Simulation summary

When AmBa2S6 (space group P42/nmc) is calculated with r2SCAN+rVV10, the occupied S 3p band centre relative to the VBM is -2.64 eV.
We ran r2SCAN+rVV10 on IrO2H5Cl6 (space group C2/c) and found that its nearest-neighbour bond length d(O–H) is 0.98 Å, its nearest-neighbour bond length d(H–Cl) is 2.20 Å and its nearest-neighbour bond length d(Ir–Cl) is 2.27 Å.